Calculated properties

[a collision-limit estimate on CCSD(T)//PBE0-D3(BJ)] gas-phase reaction MoO2F2 → MoO2F + F (remark: not checked against measurements): log10 of an upper bound on the high-pressure rate constant in s⁻¹ (200 °C) = -41.4, log10 of an upper bound on the high-pressure rate constant in s⁻¹ (300 °C) = -31.1, log10 of an upper bound on the high-pressure rate constant in s⁻¹ (400 °C) = -23.9
[r2SCAN] amorphous In-Ga-Zn oxide (In:Ga:Zn = 10:1:1), O atom (bonded to 4 In; 2.81 Å from the defect) at an O vacancy holding one H (charge -1; as H on metal; the missing O was bonded to 3 In; nearest metals In at 2.1 Å, In at 2.2 Å, In at 2.4 Å, Ga at 2.9 Å and In at 3.5 Å) (remark: not checked against measurements; a learned potential made the glass; it may ionize in a larger cell; metals trap two of the electrons, and in HSE06 such forms are almost never as stable as charge +1; includes a lasting rearrangement of the glass; without the cell's charged background, about 0.2 eV higher per unit of positive charge; with the core hole its sign may differ): initial-state O 1s binding-energy shift (relative to its element's mean in the defect-free film) = 0.17 eV, initial-state O 1s binding-energy shift (relative to the same atom without the defect) = 0.25 eV
[optB88-vdW//rev-vdW-DF2] cyclo[C(CH2CH3)(SiI2)CHCHCHCH]* on Ru/Si-terminated CsCl-type RuSi(110) (remark: the same calculation in rev-vdW-DF2 missed its lab check): formation energy (against CH4(g), SiH4(g), HI(g) and H2(g)) = 3.05 eV
[r2SCAN ΔSCF on r2SCAN+rVV10 geometries] amorphous InGaZnO4 surface with OH at an areal density of 6.9 nm⁻², C atom (bonded to 3 H and N; one of 8 alike) of intact adsorbed Ti(NMe2)4, areal coverage of 0.86 per square nanometer (remark: its lab check passed, but had no case like this; one small patch, and a learned potential made the glass; the surface is metastable, as it has a lower form): core-level C 1s binding energy (from the vacuum level of the adsorbate-free surface, calibrated to one measured line) = 290.45 eV
[transition-state theory on r2SCAN+rVV10] amorphous SiO2 with 4.1 OH per nm², reaction O-H* + MoOCl4 → O-MoOCl3* + HCl at a full inhibitor layer of (dimethylamino)trimethylsilane (bound by SiMe3(NMe2) + H* → SiC3H9* + C2H7N; 2.8 per nm²), less one molecule per cell,, 1.45 nm² cell, gas at 10 Pa (remark: not checked against measurements; one patch of a glass that a learned potential made; the slab has a lower form; with estimated vibrations): Arrhenius activation energy of the reaction from the adsorbed state (400 °C) = 0.81 eV, log10 of the prefactor of the reaction from the adsorbed state in s⁻¹ (400 °C) = 12.4, log10 of the rate constant of the reaction from the adsorbed state in s⁻¹ (400 °C) = 6.3, log10 of the reverse rate constant in s⁻¹ (400 °C) = 9.3, log10 of the reaction probability per collision (400 °C) = -6.6
[rev-vdW-DF2] CH2C(CH)OH(ads) → CH2COH(ads) + CH(ads) on Ir(111) (remark: this method missed its lab check): activation barrier from the adsorbed reactant = 0.53 eV
[r2SCAN+rVV10 on rescaled rev-vdW-DF2 geometries] δ-Ni2Si(100) slab in which one Si atom 3.1 Å below the Ni-terminated surface is replaced by As, axis convention b < a < c (remark: the same calculation in rev-vdW-DF2 missed its lab check on pure metals; run without spin, though it may be magnetic): segregation energy (from the like site 3.5 Å deep, negative if this site is favored) = -0.06 eV
[HSE06] Al2O3/GaN(0001), O atom (bonded to 3 Al at 1.81 to 1.85 Å; 2.6 Å from the defect's centre; 5.0 Å into the amorphous Al2O3 from the interface at the Ga face (0001) of GaN) at an O vacancy (charge +2; 3.6 Å into the amorphous Al2O3 from the interface at the Ga face (0001) of GaN) in a stack (remark: one small model of the interface; the glass has partly ordered; includes a wider rearrangement of the stack): intrinsic-atomic-orbital (IAO) charge of O (ground state) = -0.88 e
[HSE06 on r2SCAN+rVV10 geometries] Al0.75Sc0.25N with 8.33% cation-site Ga doping in the layered-hexagonal (h-BN-type) phase, layers held planar, lattice-matched in plane to wurtzite (0001), biaxially strained by -2%, one SQS supercell (Al32Sc12Ga4N48) (remark: not checked against measurements): highest filled level relative to the wurtzite film's (aligned at the anions) = 1.56 eV, lowest empty level relative to the wurtzite film's (aligned at the anions) = -0.39 eV
[optB88-vdW//rev-vdW-DF2] RhSi in Pnma, (102) surface, outer planes as cut: Si/Rh/Rh/Si at depths of 0.0/0.6/1.1/1.7 Å, axes: 5.6 × 3.1 × 6.4 Å (remark: not checked against measurements): work function = 4.97 eV
[PBE0-D3(BJ)//ωB97X-D3(BJ)] dissociation of MoO2ClI into MoOClI and O in the gas phase (remark: not checked against measurements): bond dissociation energy at 0 K = 5.82 eV
[HSE06 on r2SCAN+rVV10 geometries] polar orthorhombic (Pca21) ZrO2, 0% biaxially strained (111) film, homogeneous polarization reversal along the T-phase path (remark: not checked against measurements): switching barrier = 41.2 meV per formula unit